Task: estimate the r2SCAN + spin-orbit coupling result for RbSrMnBr$_{5}$ (C2/c).
Answer: magneto-crystalline anisotropy energy density K$_{MCA}$ 0.037 MJ/m³, E$_{MCA}$ 0.069 meV per magnetic atom and magnetic polarization J (spin only) 0.20 T

Task: estimate the r2SCAN result for LaCo$_{2}$SnSb (P4/nmm).
Answer: shear modulus 43.5 GPa, Young's modulus of elasticity 114 GPa, transverse contraction ratio 0.31, density ρ 8.26 g cm⁻³, bulk modulus B 103 GPa and universal anisotropy index A^U 0.15

Q: What does r2SCAN give for the Mössbauer signal from 119Sn nuclei in BaSn$_{2}$O$_{3}$ (C2/c)?
A: The isomer shift at Sn nuclei (CaSnO$_{3}$ or SnO$_{2}$ standard) is 2.26 mm/s, the Sn Mössbauer ΔE$_{Q}$ is 2.18 mm/s, the zz component of the Sn electric-field-gradient tensor in its principal axis system is -25.5 ×10²¹ V/m² and the EFG asymmetry parameter η at the Sn site is 0.43.

Task: estimate the r2SCAN result for Sc3Zn4Ge2 (P-62m).
Answer: shear modulus 69.8 GPa, Young's modulus of elasticity 169 GPa, transverse contraction ratio 0.21, density ρ 5.93 g cm⁻³, bulk modulus B 97.6 GPa and universal anisotropy index A^U 0.28

Task: estimate the r2SCAN result for La$_{2}$Pt$_{4}$GaSb$_{3}$ (P$\bar{4}$m2).
Answer: V/N 22.0 Å^3/atom

Task: estimate the r2SCAN+rVV10 result for K3ScSb2 (Ibam).
Answer: average net Bader charge per K atom 0.75 e, average net Bader charge per Sc atom 1.54 e and average net Bader charge per Sb atom -1.90 e

Q: What does r2SCAN+U give for Mn3Sn(PO4)6 (P1)?
A: The d$_{NN}$(P–O) is 1.51 Å, the d$_{NN}$(Mn–O) is 1.83 Å and the d$_{NN}$(Sn–O) is 2.00 Å.

Task: estimate the r2SCAN+rVV10 result for CsTlRuO$_{4}$ (I$\bar{4}$).
Answer: Ru 4d orbital occupancy per atom 5.5, ruthenium 4d band centre (filled states only, valence band top at zero) -5.70 eV, O 2p orbital occupancy per atom 4.8 and oxygen 2p band centre (filled states only, valence band top at zero) -3.93 eV

Task: estimate the r2SCAN result for VRh$_{4}$Zn$_{2}$In (P4/mmm).
Answer: V 3d projected DOS at the Fermi level (states/eV per V atom) 0.84, Rh 4d projected DOS at the Fermi level (states/eV per Rh atom) 0.34, Zn 3d projected DOS at the Fermi level (states/eV per Zn atom) 0.006, In 5s projected DOS at the Fermi level (states/eV per In atom) 0.011 and In 5p projected DOS at the Fermi level (states/eV per In atom) 0.10

Task: estimate the r2SCAN result for La$_{4}$CoAu (C2/c).
Answer: average atomic basin volume of lanthanum from Bader analysis 29.6 Å^3, average atomic basin volume of cobalt from Bader analysis 28.4 Å^3 and average atomic basin volume of gold from Bader analysis 39.7 Å^3

Q: What does r2SCAN give for Pd$_{2}$Pt$_{2}$Au$_{3}$ (C2/m)?
A: The ε$_{2}$ at 3 eV excluding the intraband (Drude) term is 10 and the ε$_{2}$ at 5 eV excluding the intraband (Drude) term is 5.0.

Q: What does r2SCAN+rVV10 shifted to the HSE06 gap give for Cs$_{2}$LaBiS$_{4}$ (P2/m)?
A: The refractive index (589 nm, nearly ⊥ ab plane) is 2.47, the index of refraction at 4° to the a-axis for a wavelength of 589 nm is 2.65 and the n (E ∥ b, λ = 589 nm) is 2.70.

Task: estimate the r2SCAN result for Ba$_{2}$MgAu$_{2}$ (Ibam).
Answer: real part of the dielectric function at 633 nm -8.2 and imaginary permittivity ε″ at 633 nm 14

Q: What does r2SCAN+U give for Sr2FeAuO6 (C2/m)?
A: The magnetic moment is 0.00 Bohr magnetons per atom.

Q: What does r2SCAN give for IrCuZn$_{2}$ (Cmmm)?
A: The average net Bader charge per Ir atom is -0.88 e, the average net Bader charge per Cu atom is 0.02 e and the average net Bader charge per Zn atom is 0.43 e.

Task: estimate the r2SCAN result for ZrIr$_{5}$P (P4/mmm).
Answer: formation energy from the elements -0.66 eV/atom